Calculated properties

We ran B2GP-PLYP-D3(BJ)//ωB97X-D3(BJ) on gaseous Ir(CO)(N2)⁺ (triplet, cation of: carbonyl(dinitrogen)iridium) (remark: the singlet is spin-contaminated, so the true gap is probably about twice this) and found that its triplet-to-singlet electronic energy change is 0.25 eV.
When a C atom (in C3H8N; bonded to 3 H and C) of reacted Zr(NEtMe)4 (split into C9H24N3Zr (on O and Si) and C3H8N (on Si)) on dried a-SiO₂ slab with a free OH coverage of 1.4 nm⁻² and strained Si exposed at the surface (coverage 0.69 per nm²) is calculated with HSE06 ΔSCF on r2SCAN+rVV10 geometries (remark: not checked against measurements; one small patch, and a learned potential made the glass; the surface is metastable, as it has a lower form; other products may be lower), the core-level C 1s binding-energy shift (relative to C bonded to 3 H and C in gaseous Zr(NEtMe)4) is -0.29 eV.
When the reaction [C4H9S]* + HfCp2Cl2 → Cl* + [C4H9S]Hf(C5H5)2Cl (HfCp2Cl2 = dichlorobis(cyclopentadienyl)hafnium) at a full inhibitor layer of butanethiol (bound by BuSH → C4H9S* + ½ H2; 5.7 per nm²), less one molecule per cell, on bare Ru(0001) (1.57 nm² cell) is calculated with optB88-vdW//r2SCAN+rVV10 (remark: not checked against measurements; a higher saddle may lie on the way; from a constrained structure, not a true saddle), the E_TS − E(separated reactants) is 2.43 eV and the activation barrier relative to the adsorbed state is 3.25 eV.
We ran DFT (r2SCAN) on a vacancy of O next to a vacancy of O in beta-Ga2O3 in C2/m (in its lowest form at each charge) (remark: not checked against measurements) and found that its lowest principal value of the defect elastic dipole, q = +2, Fermi energy at the valence-band maximum (expansion positive) is -6.5 eV, its intermediate principal component of the defect elastic dipole in charge state +2, Fermi energy at the valence-band maximum, positive for a defect that expands the host is -0.3 eV and its largest elastic dipole eigenvalue at charge +2, Fermi energy at the valence-band maximum (positive if the lattice expands) is 4.5 eV.
When layered hexagonal AlN doped with 4.17 cat% Dy, held flat (stress-free, one quasi-random Al46Dy2N48 cell) is calculated with r2SCAN+rVV10, the mean net Bader charge of Al is 2.52 e, the mean net Bader charge of Dy is 1.85 e and the mean net Bader charge of N is -2.50 e.
When the reaction Ru(tmm)(CO)3 → Ru(tmm)(CO)2* + CO (Ru(tmm)(CO)3 = tricarbonyl(trimethylenemethane)ruthenium) at a full inhibitor layer of 3-hexyne (bound by hexyne + H* → C6H11*; 2.5 per nm²) on amorphous HfO₂ with 6.7×10¹⁴ OH/cm² (1.19 nm² cell) is calculated with r2SCAN+rVV10 (remark: not checked against measurements; a higher saddle may lie on the way; from a constrained structure, not a true saddle; one patch of a glass that a learned potential made), the E_TS − E(separated reactants) is 2.96 eV, the activation barrier relative to the adsorbed state is 3.58 eV and the ΔE_TS, inhibited minus uninhibited surface, each at its best site is 2.25 eV.
When a Si dangling bond (backed by two Ge and one O) near the interface of HfO2/SiO2 on Si0.75Ge0.25(001) strained to Si (0.4 Å into the Si0.75Ge0.25 from interface 4, the lower (001) face of Si0.75Ge0.25 against SiO2) is calculated with DFT (r2SCAN) (remark: one site in one model; shallow levels aren't counted), the stable charge state at the VBM of Si₀.₇₅Ge₀.₂₅ is 0.00 e and the stable charge q at the Si₀.₇₅Ge₀.₂₅ conduction-band edge Fermi level position is -1 e.
We ran HSE06 ΔSCF on r2SCAN+rVV10 geometries on an O atom (in C3H7O2; bonded to C, and to Si of the surface) of reacted EtCOOH (turned into C3H7O2 (with H from the slab, on Si)) on Si0.5Ge0.5(100)-(2×1), with one H on each dimer atom (coverage 0.82 per nm²) (remark: not checked against measurements; one random arrangement of the alloy; other products may be lower) and found that its core-level O 1s binding-energy shift (relative to O bonded to C in gaseous EtCOOH) is -1.71 eV.
We ran r2SCAN-D4/SMD//B3LYP-D4 on HF-mediated Si–O bond scission in the SiO₂ model cluster Si(OSiH₃)F₂-OSiH₃ in water (2 further explicit waters, etchant at 1 mol/L, associative path) (remark: this method missed its lab check; the change with temperature is unreliable; rough, as its top isn't a saddle) and found that its log10 of the per-bond transition state theory rate in s⁻¹ at 80 °C in 1 M etchant is 6.0.
When the reaction Al* + 3 F* + 3 HNMe2(g) → Al vacancy + Al(NMe2)3(g) + 3 HF(g) at a top Al atom (originally bonded to 4 F and 2 O) on amorphous AlOF (in a rebuilt form of the surface, 1.39 nm² cell) is calculated with RPBE//r2SCAN+rVV10 (remark: r2SCAN+rVV10 missed its lab check on which materials etch; one site of one small amorphous model), the total reaction energy per atom removed is 6.43 eV.
We ran rev-vdW-DF2 on subsurface interstitial C under the Nb(110) surface (1.6 C atoms/nm², most stable site up to 2.15 Å deep) and found that its lowest of the three vibrational frequencies of C (host atoms fixed) is 527 cm⁻¹, its middle of the three vibrational frequencies of C (host atoms fixed) is 544 cm⁻¹ and its largest of the three carbon vibration frequencies in the rigid-lattice approximation is 713 cm⁻¹.
We ran DFT (r2SCAN) on an extra Al atom in amorphous silicon oxycarbide with 9% C and no H (mean over cells' lowest sites) (remark: not checked against measurements; the glass is a bond-switching model) and found that its (+/3+) transition level above the valence band is 1.36 eV and its (0/+) donor level above the valence band is 2.81 eV.
We ran DFT (LDA) on antipolar orthorhombic (Pbca) Hf0.5Zr0.5O2 with Gd on 6.25% of the cation sites and Ta on 6.25% of the cation sites (stress-free, one quasi-random Hf14Zr14Gd2Ta2O64 cell) (remark: not checked against measurements) and found that its shortest pseudocubic lattice parameter is 4.984 Å, its intermediate pseudocubic lattice constant is 5.031 Å and its largest pseudocubic lattice parameter is 5.200 Å.
When Sb on Cu's site at the top of the slip by 1/2[1-10] on (110) in Cu in Fm-3m is calculated with DFT (r2SCAN), the antimony Bader net charge at the nearest site to the fault plane is 0.13 e, the d_NN(Sb), site closest to fault plane is 2.457 Å, the Bader charge of Sb far from the fault is 0.08 e, the shortest interatomic distance to Sb at a site far from the fault is 2.612 Å and the relaxation volume far from the fault is 11.3 Å^3.
We ran ωB97M-V//ωB97X-D3(BJ) on the gas-phase ion-pair formation e⁻ + MoCpH → MoH⁺ + Cp⁻ + e⁻ (remark: not checked against measurements; a ground state's spin is unsure) and found that its reaction threshold energy from thermochemistry at 0 K is 8.83 eV.
We ran scalar-relativistic r2SCAN on an isolated N⁰–V⁰ atom pair (lowest electronic state found, the interaction energy over the bare nuclei's repulsion) (remark: not checked against measurements) and found that its screening function at an interatomic distance of 0.35 Å is 0.148, its screening function at an interatomic distance of 0.4 Å is 0.122, its screening function at an interatomic distance of 0.45 Å is 0.102, its screening function at an interatomic distance of 0.5 Å is 0.0834 and its screening function at an interatomic distance of 0.6 Å is 0.0538.
We ran optB88-vdW//rev-vdW-DF2 on Si-terminated TiSi(210) (lattice constants b < c < a) with adsorbed CH₂NH₂ (remark: the same calculation in rev-vdW-DF2 missed its lab check) and found that its formation energy E_f with respect to gaseous CH₄, NH₃ and H₂ is 0.51 eV.
When the gas-phase dissociative ionization e⁻ + Ta(NtBu)(OH)2 → Ta(NtBu)(OH)⁺ + OH + 2 e⁻ is calculated with r2SCAN-D4//ωB97X-D3(BJ) (remark: not checked against measurements), the reaction threshold energy from thermochemistry at 0 K is 12.00 eV.
When solid Cu(C4H2Cl6N3)2 (C4H2Cl6N3 has SMILES N=C(N=C([NH-])C(Cl)(Cl)Cl)C(Cl)(Cl)Cl) (molecular crystal, space group P-1, 1 formula unit per primitive cell) is calculated with rev-vdW-DF2, the density is 2.074 g/cc and the lowest optical phonon frequency at Γ is 22 cm⁻¹.
We ran hybrid DFT (HSE06) on the complex formed by the fluorine interstitial and a vacancy on the gallium sublattice in gallium mononitride (charge +1, spin 3/2, about C3v symmetry, nucleus: N with 3 Ga at 1.92 to 1.93 Å, with the most spin, mean of 3 alike) (remark: a state with opposed spins is lower; the ground state is unsure) and found that its ¹⁴N Fermi contact hyperfine constant is 11.8 MHz, its ¹⁴N anisotropic hyperfine constant b (A∥ = a + 2b) is 13.4 MHz, its quadrupolar coupling constant C_Q for nitrogen-14 is 4.37 MHz, its asymmetry parameter η is 0.03, its Voronoi atomic spin population ρ is 0.873 electrons and its l = 0 projected spin population in the atom's PAW sphere is 0.024 electrons.
When a regular In-O bond near the interface of amorphous HfO2 on amorphous InGaZn4O7 (0.7 Å into the amorphous InGaZn4O7 from interface 2, total charge 0, reaction: among the atoms of In-O + H2O, a step that breaks Zn-O, O-Hf, Hf-O, Hf-O and O-H and forms In-O, Zn-O, Hf-O and O-H) is calculated with DFT (r2SCAN) (remark: one path at one site in one model; a more direct path may be much lower; not checked against measurements), the saddle-point energy relative to the neutral site and H₂O at infinite separation is 0.04 eV.
We ran HISS on near-interface oxygen vacancy in a-HfO₂/a-SiO₂ (1.2 Å into the amorphous HfO2 from interface 1, total charge 0, reaction: the O vacancy + H2 → 2 H on its cations) (remark: one path at one site in one model; the H2 is bound to the site; may include a change elsewhere in the stack; not checked against measurements) and found that its E_a (forward) is 0.21 eV, its barrier height for the reverse reaction is 2.17 eV and its reaction energy (negative = exothermic) is -1.96 eV.
We ran DFT (LDA) on a rutile (101) TiO₂/GeO₂ SL (2 and 1 cation planes in turn, stress-free, space group P21/c, the ideal rutile cell's axes, single domain at 0 K and fixed strain) (remark: the same calculation in r2SCAN+rVV10 missed its lab check; undoped rutile TiO2 comes out much too soft) and found that its lowest principal static k-value is 34.4, its intermediate principal component of the diagonalized static dielectric tensor is 36.8 and its largest eigenvalue of the static dielectric tensor is 45.6.
When an O atom (bonded to 4 In; 3.03 Å from the defect) at an O vacancy holding two H (charge 0; as two H on metals; the missing O was bonded to 3 In; nearest metals In at 2.0 Å, In at 2.2 Å, In at 2.5 Å, Zn at 2.6 Å and In at 3.6 Å) in amorphous indium gallium zinc oxide with an atomic ratio of In:Ga:Zn = 3:1:1 is calculated with HSE06 on r2SCAN geometries (remark: such values missed their lab check; a learned potential made the glass), the oxygen-17 quadrupolar coupling C_Q is -0.96 MHz.